Simulation summary

At the PBEsol level, C15 LaIr2 (on the lattice of NdIr2) shows an average nearest-neighbor distance ⟨d_NN⟩ of 2.816 Å and an average distance from the La site to its 16 nearest neighbors of 3.157 Å. At the optB88-vdW level, CaTi2Ir2 in I4/mmm shows a V/N of 20 Å³/atom.